{"formula": "HfSnO4", "sg": "Pmma, no. 51", "xc": "r²SCAN", "hole mass (harmonic mean over directions) [m_e]": 4.022}
{"formula": "InAl2N3", "sg": "Cmc21, no. 36", "xc": "r2SCAN+D3(BJ)", "hole mass (harmonic mean over directions) [m_e]": 0.677}